{"formula": "Hg2SSe", "sg": "R3m", "case": "R3m order with 38% unlike pairs", "xc": "PBEsol+D3", "remark": "doubtful: it includes the strain energy of another functional's geometry", "energy measured from that of the R3m ordering with an unlike-pair fraction of 25% [meV/atom]": 0.014}
{"formula": "TiSiC2", "sg": "R3m", "case": "R3m order with 38% unlike pairs", "xc": "HSE06 hybrid DFT", "remark": "doubtful: it includes the strain energy of another functional's geometry", "energy measured from that of the R3m ordering with an unlike-pair fraction of 25% [meV/atom]": 24.26}
{"formula": "ordered CdS0.5Te0.5", "sg": "R3m", "case": "R3m order with 38% unlike pairs", "xc": "BEEF-vdW", "energy measured from that of the R3m ordering with an unlike-pair fraction of 25% [meV/atom]": 0.734}